otherwise bare Si(001)-2×1 surface with rebonded SB-type steps, reaction Cl* + H* → HCl(g) (recombinative desorption) at the two atoms of the upper terrace's last dimer (Si-Cl and Si-H), 4.73 nm² simulation cell | r²SCAN+rVV10 (remark: other bonds change too; the steps were kept buckled, though a level form with spins is lower in some methods) | ΔZPE of reaction (to separated products) -0.08 eV
pair of neutral Na and Ca atoms in vacuum, lowest-lying electronic state obtained | scalar-relativistic r²SCAN | HOMO level at 1.5 Å separation -2.42 eV | HOMO level at 1.6 Å separation -2.50 eV | HOMO level at 1.8 Å separation -2.63 eV | HOMO level at 2 Å separation -2.63 eV | HOMO level at 2.2 Å separation -2.55 eV | HOMO level at 2.4 Å separation -2.42 eV
model native oxide of Mo: a-MoO$_3$, 4.1 OH nm⁻², reaction butanal → butanal* (bound by its C and its O), supercell area 1.46 nm², p$_{gas}$ = 10 Pa | transition-state theory on r²SCAN+rVV10 (remark: this method missed its lab check on sticking probabilities; a lower path may exist; one patch of a glass that a learned potential made; the product can fall back, so it assumes a further step that takes 1 s; with estimated vibrations) | log10 of net reaction events per site per second at 150 °C, disregarding competing reactions -8.0 | log10 of net reaction events per site per second at 250 °C, disregarding competing reactions -9.3 | log10 of net reaction events per site per second at 350 °C, disregarding competing reactions -10.1 | log10 of net reaction events per site per second at 450 °C, disregarding competing reactions -10.7
native copper oxide modeled as Cu$_2$O(100) with 5.6 bridging OH nm⁻², reaction O-H* + AlMe2(OiPr) → O-AlMe2* + iPrOH (AlMe2(OiPr) = isopropoxodimethylaluminium), 1.43 nm² periodic slab model | optB88-vdW//r²SCAN+rVV10 (remark: not checked against measurements) | ΔE$_{rxn}$ (separated reactants → adsorbed products) -2.01 eV | ΔE, separated reactants → separated products -0.68 eV | gaseous product desorption energy 1.33 eV
(100) crystal face of the δ form of ZnCl$_2$, reaction Zn(en)* + 2 Cl* → Zn vacancy + ZnCl2(en)(g) (en = ethylenediamine) at a top Zn atom (originally bonded to 4 Cl), in-plane supercell area: 1.82 nm2 | ωB97M-V//r²SCAN+rVV10 (remark: not checked against measurements) | desorption energy (E$_{des}$) of the etch product 2.20 eV
CoCp(CO)2 adsorbed on bare rutile SnO2(110), molecular adsorbate, areal density 0.78 nm⁻² | HSE06-D3//r²SCAN+rVV10 (remark: not checked against measurements; depends on the slab's thickness) | electronic adsorption energy ΔE$_{ads}$, exothermic negative -1.72 eV
amorphous phase of In-Ga-Zn-O with 3:1:1 cation stoichiometry, O atom (neighbours Ga at 1.88 Å (which has 4 O), Zn at 2.04 Å (3 O), In at 2.12 Å (5 O), Zn at 2.15 Å (5 O); 2.56 Å from the defect) at an O vacancy (charge 0; the missing O was bonded to 2 In and 2 Zn; nearest metals In at 1.8 Å, Zn at 2.0 Å, Zn at 2.1 Å, In at 2.4 Å and Zn at 3.2 Å), 1 eV broadening, energies calibrated against the measured ZnO peak | LAK with a full core hole on r²SCAN geometries (remark: not checked against measurements; a learned potential made the glass) | oxygen K-edge photoabsorption cross section at peak 1 of 2 1.20 Mb | oxygen K-edge photoabsorption cross section at peak 2 of 2 0.87 Mb
glassy Si$_4$O$_5$N$_2$, reaction Si-O + H2O → Si-OH + H-O of one molecule with one Si-O bond, representative site, bond length 1.62 Å, first shell of attacked Si: 3 O + 1 N, first shell of leaving O: 2 Si at 124° to the bond, transition-state value | r²SCAN+rVV10 (remark: a learned potential made the glass; the attacked bond doesn't fully break; a higher saddle may lie on the way) | leaving-group distance d(Si–O_lg) at the attacked Si 1.80 angstrom | internuclear distance r between the attacked silicon and the oxygen of the attacking molecule 1.76 angstrom | distance between the O of the molecule and the transferred H 1.56 angstrom | distance between the leaving O and the transferred H 1.02 angstrom
P impurity at the bcc-Mo Σ11(332)[1$\bar{1}$0] STGB, one impurity atom per 0.93 nm² | r2SCAN meta-GGA (remark: not checked against measurements) | surface segregation energy from a substitutional site in bulk Mo, solute at its most stable site on either fracture surface (negative if bound) -2.71 eV
B19 MoIr (space group No. 51), (010)-oriented single crystal, current in the (010) plane at 90° to [100], completely diffuse boundary scattering at the surfaces | r²SCAN + a Boltzmann size-effect model (remark: not checked against measurements; its bulk resistivity comes from a calculation that missed its lab check; the phonons aren't converged) | square-wire resistivity at 295 K and 5 nm linewidth 28.8 μΩ cm | square-wire resistivity at 295 K and 10 nm linewidth 19.6 μΩ cm | square-wire resistivity at 295 K and 20 nm linewidth 15.2 μΩ cm
wurtzite-type Al$_{0.67}$Sc$_{0.33}$N with gallium substituted on 8.33% of the cation sites, (0001) film biaxially strained by +1%, one Al$_{28}$Sc$_{16}$Ga$_4$N$_{48}$ SQS, P reversal in 48 f.u., lowest path found, path unconstrained | HSE06 on r²SCAN+rVV10 geometries (remark: not checked against measurements) | ferroelectric switching barrier 57.0 meV per formula unit
HF$_2$⁻-mediated Si–Si scission of Si(GeH$_3$)$_2$(OH)-SiH$_3$ (a cluster representing SiGe) in aqueous medium, 3 extra explicit H2O, [etchant] = 1 M, associative pathway | ωB97M-V/C-PCM//B3LYP-D4 (remark: this method missed its lab check) | Gibbs free energy of association of the separated reactants into the reactant complex at 25 °C 21.8 kJ mol⁻¹ | Gibbs free energy of the first transition state (Si-F bond formation and 2 H transfers) relative to the separated reactants at 25 °C 48.9 kJ mol⁻¹ | Gibbs free energy of the first intermediate (adduct) relative to the separated reactants at 25 °C 31.2 kJ mol⁻¹ | free energy of the Si–Si cleavage transition state TS2 at 25 °C relative to the reactants at infinite separation 74.7 kJ mol⁻¹ | Gibbs free energy change at 25 °C from the separated reactants to the second intermediate, with the bond broken and a new group bonded to the central atom 68.7 kJ mol⁻¹ | relative free energy of the product complex (PC) at 25 °C, with the sum of the isolated reactants set to zero -96.6 kJ mol⁻¹